Task: estimate the GGA-PBEsol result for TaMo3Se8 (Pm).
Answer: density of electronic states g(E) within roughly 0.4 eV on either side of the Fermi level 0.342 states/eV per atom

Q: What does PBEsol+SOC give for Cr(Li) in antifluorite dilithium oxide (1 in 32)?
A: The cell spin magnetic moment is 5 Bohr magnetons, the maximum spin magnetic moment on a single atom is 3.881 Bohr magnetons and the maximum magnitude of the site-projected orbital moment is 0.011 Bohr magnetons.

Task: estimate the r²SCAN result for the (100) surface of MoSi2-type Au2Al (I4/mmm) (6.7 Å film).
Answer: surface energy γ 1.28 J m⁻²

Q: What does r²SCAN give for neutral Va(Pt) (next to 3 Ga, 4 Pt and 4 Y) in trigonal Ga₂PdPt₃Y₂ (No. 156) (32-atom cell)?
A: The average outward displacement of the defect's nearest neighbors is -0.013 Å and the maximum host-atom displacement is 0.138 Å.

Task: estimate the r2SCAN+D3(BJ)-ATM result for neutral Va(Ta) in a sheet of TaOI₂ (32-atom cell, from the pure elements).
Answer: E_f 6.03 eV

Task: estimate the GGA-PBEsol result for a slab cut parallel to the (110) plane of InCuAgHf (about 14 Å thick, with Li for the outermost Ag).
Answer: WF 3.82 eV

Q: What does rVV10 give for monoclinic ScSbSe₂S (No. 6)?
A: The enthalpy of formation is -1.03 eV/atom.

Q: What does GGA-PBEsol give for Nb(Sc) (site 1 of 3) in monoclinic ZrSc₃ (No. 12) (1 in 24)?
A: The density of electronic states g(E) within roughly 0.4 eV on either side of the Fermi level is 1.437 states/eV per atom.

Q: What does r²SCAN give for neutral Ta(Sc) in cubic Fe₄TaSc (No. 216) (24-atom cell)?
A: The average outward displacement of the defect's nearest neighbors is -0.015 Å and the maximum host-atom displacement is 0.024 Å.

Q: What does HSE12s give for AlB2-type scandium diboride (No. 191)?
A: The density of electronic states g(E) within roughly 0.4 eV on either side of the Fermi level is 0.221 states/eV per atom.

Q: What does r²SCAN give for Mo(Re) in orthorhombic ReLi₅N₄ (No. 59) (1 in 4)?
A: The cell parameter a is 6.650 Å, the lattice parameter b is 6.675 Å, the c lattice constant is 4.862 Å, the doped-site bond distance d_avg, averaged over the 4 nearest neighbours is 1.860 Å and the change in average atomic volume is 0.681 %.

Q: What does GGA-PBEsol give for Zr4Ta2SiC4 (C2/m)?
A: The enthalpy of formation is -0.63 eV/atom.

Q: What does PET-OMAD-S (machine-learned potential) give for a rhombohedral In₄ZnP₄S(112̄0) slab (No. 160) (8.2 Å film)?
A: The surface energy γ is 0.62 J m⁻².

When Ga2O3 (R-3c) is measured, the band gap is 5.1 eV (α, corundum).
Q: What does mBJ give for α-gallium sesquioxide?
A: The calculated maximum gap around the Fermi energy is 4.965 eV and the calculated HOMO-LUMO energy gap ΔEHL is 4.965 eV.

Task: estimate the r2SCAN+SOC result for neutral Va(Rh) (11-fold site) in rhombohedral Al₄Rh₃ (No. 166) (28-atom cell, Rh-rich) (remark: doubtful: it includes the strain energy of another functional's geometry).
Answer: E_f 2.24 eV

Q: What does DFT-LDA give for a two-dimensional structure of monoclinic ReWS₂Se₂ (No. 8) (2 layers) (remark: doubtful)?
A: The WF is 4.30 eV.

Task: estimate the BEEF-vdW result for the (100) surface of CrSnO4 (I-4m2) (5.7 Å film).
Answer: net magnetic moment μ 0.33 μB/atom

Q: What does r²SCAN give for Cd(Zn) in trigonal ZnCo₂ScGe₂ (No. 164) (1 in 6)?
A: The density of electronic states g(E) within roughly 0.4 eV on either side of the Fermi level is 0.637 states/eV per atom.

Task: estimate the r2SCAN+rVV10 result for a two-dimensional structure of rhombohedral Ti₂PSe₂ (No. 166) (2 layers).
Answer: density of electronic states g(E) within roughly 0.2 eV on either side of the Fermi level 0.387 states/eV per atom

Q: What does HSE give for monoclinic Re₂Mo₂S₅Te₃ (No. 6)?
A: The density of electronic states g(E) within roughly 0.4 eV on either side of the Fermi level is 0.318 states/eV per atom.

Task: estimate the r2SCAN0 result for Ru substituting for Zn in stannite Cu2ZnSiTe4 (I-42m) (1 in 5).
Answer: cell spin magnetic moment 2 Bohr magnetons and maximum spin magnetic moment on a single atom 1.538 Bohr magnetons

Task: estimate the WC result for neutral Va(V) (site 3 of 5) in orthorhombic Al₃V₁₂Ge (No. 47) (32-atom cell, from the pure elements) (remark: doubtful: it includes the strain energy of another functional's geometry).
Answer: E_f 2.59 eV

Task: estimate the MS0 result for a (100) slab of tetragonal ZnAs₂ (zinc diarsenide) (No. 96) (8.0 Å film) (remark: doubtful: it includes the strain energy of another functional's geometry).
Answer: surface energy γ 0.79 J m⁻²

Q: What does N12 give for a monoclinic VNbO₅(010) slab (No. 11) (7.4 Å film) (remark: doubtful: it includes the strain energy of another functional's geometry)?
A: The surface energy γ is 0.47 J m⁻².

Q: What does HSE give for Mo(Au) in beta-AuTi₃ (No. 223) (1 in 8) (remark: doubtful: it includes the strain energy of another functional's geometry)?
A: The substitution energy is 2.05 eV.

Q: What does HSE give for a neutral O vacancy (site 1 of 2) in Rb2PdPtO4 (Pm) (32-atom cell, from the pure elements) (remark: doubtful: it includes the strain energy of another functional's geometry)?
A: The E_f is 2.19 eV.

Q: What does r²SCAN give for monoclinic SnZrSr₂O₆ (No. 14)?
A: The cell parameter a is 5.760 Å, the lattice parameter b is 5.783 Å and the c lattice constant is 9.976 Å.

Q: What does r²SCAN give for monoclinic Ti₂V₂O₇ (No. 12)?
A: The cell parameter a is 6.216 Å, the lattice parameter b is 8.448 Å and the c lattice constant is 5.092 Å.

In experiments on undoped ZnGeN2 (Pna21), the band gap is 3.2 eV.
Q: What does revM06 give for Si(N) (site 1 of 2) in orthorhombic zinc germanium dinitride (No. 33) (1 in 16)?
A: The calculated maximum gap around the Fermi energy is 2.662 eV, the calculated HOMO-LUMO energy gap ΔEHL is 2.662 eV, the cell spin magnetic moment is 1 Bohr magnetons and the maximum spin magnetic moment on a single atom is 0.243 Bohr magnetons.

Task: estimate the DFT-LDA result for neutral Va(S) (site 1 of 2) in rhombohedral In₃Se₂S₂ (No. 160) (28-atom cell).
Answer: density of electronic states g(E) within roughly 0.4 eV on either side of the Fermi level 0.229 states/eV per atom

Q: What does PET-OMAD-S (machine-learned potential) give for HfGe (Fm-3m)?
A: The cell volume per atom is 19.3 A^3/atom.

Q: What does vdW-DF3-opt1 give for Sn2GeBr6 (P-31m)?
A: The mh* (harmonic average over directions) is 0.661 m_e.